First-principles data

[HSE06//r2SCAN+rVV10] Si(110)-H surface (one H on each top Si atom) at an adsorbed HF coverage of 4.8 per nm², surface unit cell of 1.25 nm² (remark: a rebuilt layer, which a real surface needn't reach; r2SCAN+rVV10 missed its lab check on level shifts): vacuum-level shift ΔE_vac from the unmodified surface, with the slab-interior potential as reference = 0.66 eV
[HSE06//r2SCAN+rVV10] initially bare InP(110), after adsorbing 16.3 F per nm², 1.47 nm² cell (remark: a rebuilt layer, which a real surface needn't reach; r2SCAN+rVV10 missed its lab check on level shifts): vacuum-level shift ΔE_vac from the unmodified surface, with the slab-interior potential as reference = 0.63 eV
[r2SCAN+rVV10] initially bare monoclinic ZrO2(-111), after replacing 1.5 O per nm² by 2 Br each, 1.33 nm² cell: vacuum-level shift ΔE_vac from the unmodified surface, with the slab-interior potential as reference = 0.77 eV
[RPBE//r2SCAN+rVV10] fluorinated MgO(111), with 13.1 bridging F per nm², after replacing 6.6 O per nm² by 2 F each, 0.92 nm² cell (remark: a rebuilt layer, which a real surface needn't reach): vacuum-level shift ΔE_vac from the unmodified surface, with the slab-interior potential as reference = 0.51 eV
[RPBE//r2SCAN+rVV10] hydroxylated (0001) surface of wurtzite ZnO with 5.6 nm⁻² bridging OH, after Br-for-OH exchange of 5.5 nm⁻², surface unit cell of 1.08 nm² (remark: the polar slab has an unscreened field): vacuum-level shift ΔE_vac from the unmodified surface, with the slab-interior potential as reference = 2.82 eV
[r2SCAN+rVV10] initially bare α-Al2O3(0001), after adsorbing 15.3 HCl per nm², 1.37 nm² cell (remark: a rebuilt layer, which a real surface needn't reach): vacuum-level shift ΔE_vac from the unmodified surface, with the slab-interior potential as reference = 2.84 eV
[HSE06//r2SCAN+rVV10] F-exchanged α-cristobalite SiO2(101) (initially 4.9 single silanols per nm², 4.9 OH per nm² replaced by F), surface unit cell of 1.63 nm²: vacuum-level shift ΔE_vac from the unmodified surface, with the slab-interior potential as reference = 1.11 eV
[rev-vdW-DF2//r2SCAN+rVV10] initially bare amorphous HfO2, after adsorbing 2.5 HCl per nm², 1.20 nm² cell (remark: a rebuilt layer, which a real surface needn't reach; one patch of a glass that a learned potential made): vacuum-level shift ΔE_vac from the unmodified surface, with the slab-interior potential as reference = -0.05 eV
[rev-vdW-DF2//r2SCAN+rVV10] initially bare anatase TiO2(101), after replacing 0.9 O per nm² by 2 Br each, 1.16 nm² cell: vacuum-level shift ΔE_vac from the unmodified surface, with the slab-interior potential as reference = 0.42 eV
[HSE06//r2SCAN+rVV10] initially bare Si0.5Ge0.5(100), with buckled dimers (p(2×2)), after adsorbing 4.9 HCl per nm², surface unit cell of 1.23 nm² (remark: a rebuilt layer, which a real surface needn't reach; one random arrangement of the alloy; r2SCAN+rVV10 missed its lab check on level shifts): vacuum-level shift ΔE_vac from the unmodified surface, with the slab-interior potential as reference = 0.38 eV
[rev-vdW-DF2//r2SCAN+rVV10] initially clean amorphous InGaZnO4 with 12.0 O atoms per nm² replaced by S, surface unit cell of 1.16 nm² (remark: a rebuilt layer, which a real surface needn't reach; one patch of a glass that a learned potential made; the slab may be too thin): vacuum-level shift ΔE_vac from the unmodified surface, with the slab-interior potential as reference = 0.23 eV
[r2SCAN+rVV10] a rearranged form of bare β-Ga2O3(010), after adsorbing 15.3 HF per nm², 1.37 nm² cell (remark: a rebuilt layer, which a real surface needn't reach): vacuum-level shift ΔE_vac from the unmodified surface, with the slab-interior potential as reference = -0.42 eV
[rev-vdW-DF2//r2SCAN+rVV10] rearranged clean β-Si3N4(0001) following N → 3 F substitution at 0.7 sites/nm², surface unit cell of 1.50 nm² (remark: a rebuilt layer, which a real surface needn't reach): vacuum-level shift ΔE_vac from the unmodified surface, with the slab-interior potential as reference = 0.26 eV
[RPBE//r2SCAN+rVV10] HF-modified GaN(0001) (3.8 HF adsorbed per nm², top Ga initially 75% OH-capped and 25% H2O-capped), surface unit cell of 1.05 nm² (remark: a rebuilt layer, which a real surface needn't reach; the polar slab has an unscreened field; the starting surface has a lower form): vacuum-level shift ΔE_vac from the unmodified surface, with the slab-interior potential as reference = 0.67 eV
[HSE06//r2SCAN+rVV10] AlN(10-10), with one F on each top Al and one H on each top N, after replacing 3.2 N per nm² by 3 F each, surface unit cell of 0.93 nm² (remark: a rebuilt layer, which a real surface needn't reach): vacuum-level shift ΔE_vac from the unmodified surface, with the slab-interior potential as reference = 1.12 eV
[HSE06//r2SCAN+rVV10] initially unpassivated, dimerized germanium (100) in the buckled p(2×2) structure, after adsorbing 7.8 hydrogen atoms per nm², surface unit cell of 1.28 nm² (remark: a rebuilt layer, which a real surface needn't reach; r2SCAN+rVV10 missed its lab check on level shifts): vacuum-level shift ΔE_vac from the unmodified surface, with the slab-interior potential as reference = -0.15 eV